Calculated properties

rutile SnO$_2$, interstitial silver by HSE06 + a hydrogenic model with r2SCAN's band mass (remark: a lower state may be missing; less sure for a partly filled d or f shell; the host's gap may be too narrow; this method missed its lab check) => transition level ε(1+/0) measured from the VBM 2.84 eV, transition level ε(1+/0) measured down from the CBM 0.03 eV
α-Al2O3 (space group R-3c), Br on O's site, net spin 1 μB at charge +2 and 0 μB at charge +1, in a metastable form at charge +1 by HISS (remark: one charge is never the lowest (negative U); this method missed its lab check) => transition level ε(2+/1+) measured from the VBM 1.51 eV, transition level ε(2+/1+) measured down from the CBM 7.93 eV
Al$_3$YN$_4$ (space group Cm), boron-on-nitrogen substitution, ordered alloy, 2a site coordinated by 2 Al and 2 Y at an average distance of 1.99 Å by r2SCAN with HSE06 band edges (remark: the host's gap may be too narrow) => transition level ε(2+/1+) measured from the VBM 2.35 eV, transition level ε(2+/1+) measured down from the CBM 1.36 eV, transition level ε(1+/0) measured from the VBM 2.63 eV, transition level ε(1+/0) measured down from the CBM 1.08 eV, transition level ε(0/1−) measured from the VBM 3.53 eV, transition level ε(0/1−) measured down from the CBM 0.18 eV
adatom of O on free-standing puckered monolayer SnS by HSE06 (remark: one charge is never the lowest in HSE06 (negative U); such values missed their lab check) => transition level ε(1+/0) measured from the VBM 0.14 eV, transition level ε(1+/0) measured down from the CBM 2.09 eV, ε(+1/0) vs. vacuum -5.07 eV, transition level ε(0/1−) measured from the VBM 2.00 eV, transition level ε(0/1−) measured down from the CBM 0.23 eV, ε(0/-1) vs. vacuum -3.21 eV
diamond cubic Si (space group Fd-3m), Cd on Si's site, in its lowest form at each charge by DD-r2SCAN => transition level ε(1−/2−) measured from the VBM 0.81 eV, pressure coefficient of ε(-1/-2) − E$_V$ -2 meV/GPa, ∂(E$_{CBM}$ − ε(-1/-2))/∂P -15 meV/GPa; vs measured: Si (Fd-3m): defect level above the valence band 0.55 eV (for Cd, double acceptor, singly charged level)
GaAs, gallium monovacancy, total spin moment of 1 μB in the -2 charge state and 0 μB in the -3 charge state by r2SCAN (remark: this method missed its lab check) => transition level ε(2−/3−) measured from the VBM 0.57 eV, transition level ε(2−/3−) measured down from the CBM 0.39 eV
HfZrO4 (space group P21), Au on Zr's site, an ordered alloy by r2SCAN with HSE06 band edges (remark: spin-orbit coupling matters here, and is left out; less sure for a partly filled d or f shell; the host's gap may be too narrow) => transition level ε(2−/3−) measured from the VBM 3.40 eV, transition level ε(2−/3−) measured down from the CBM 2.31 eV
Si2ON2 (space group Cmc21), Ti on Si's site by r2SCAN with HSE06 band edges (remark: less sure for a partly filled d or f shell; the host's gap may be too narrow; this method missed its lab check) => transition level ε(0/1−) measured from the VBM 4.66 eV, transition level ε(0/1−) measured down from the CBM 1.95 eV
substitutional Nb on the S site in freestanding 2H-WS$_2$ monolayer by rev-vdW-DF2 (remark: such values missed their lab check) => transition level ε(1+/0) measured from the VBM 0.68 eV, transition level ε(1+/0) measured down from the CBM 1.18 eV, ε(+1/0) vs. vacuum -5.25 eV, transition level ε(0/1−) measured from the VBM 1.95 eV, transition level ε(0/1−) measured down from the CBM -0.08 eV, ε(0/-1) vs. vacuum -3.98 eV
rutile GeO$_2$, fluorine-on-oxygen substitution by DD-RSH-CAM + a hydrogenic model with r2SCAN's band mass (remark: the host's gap may be too wide; this method missed its lab check) => transition level ε(1+/0) measured from the VBM 5.21 eV, transition level ε(1+/0) measured down from the CBM 0.02 eV
one additional Co atom in an amorphous borosilicate network with four B atoms per 15 Si atoms, mean of per-cell minimum-energy sites by r2SCAN+rVV10 on r2SCAN geometries (remark: not checked against measurements; the glass is a bond-switching model) => transition level ε(2+/1+) measured from the VBM 1.68 eV, transition level ε(1+/0) measured from the VBM 4.01 eV, transition level ε(0/1−) measured from the VBM 4.63 eV
inverse spinel SnZn$_2$O$_4$ (space group P4$_1$22), bromine-on-oxygen substitution, site 8d, coordination Zn ×3, Sn ×1, d$_{avg}$ = 2.04 Å by DD-RSH-CAM + a hydrogenic model with r2SCAN's band mass (remark: the host's gap may be too wide; this method missed its lab check) => transition level ε(1+/0) measured from the VBM 4.75 eV, transition level ε(1+/0) measured down from the CBM 0.03 eV